DFT results

Calculations on an In atom (bonded to 5 O; to 6 O without the defect; 2.65 Å from the defect) at an O vacancy holding one H (charge -1; as H on metal; the missing O was bonded to 2 In and 2 Zn; nearest metals Zn at 1.7 Å, Zn at 1.9 Å, In at 2.7 Å, In at 2.7 Å and Ga at 3.2 Å) in amorphous InGaZnO$_{4}$ quenched at 270 K/ps with r²SCAN (remark: not checked against measurements; a learned potential made the glass; metals trap two of the electrons, and in HSE06 such forms are almost never as stable as charge +1; includes a lasting rearrangement of the glass; without the cell's charged background, about 0.2 eV higher per unit of positive charge; with the core hole its sign may differ) yield an initial-state In 1s core-level binding energy shift relative to the In average in the defect-free film of 0.17 eV and an initial-state indium 1s core-electron binding energy minus that of the same atom without the defect of 0.17 eV.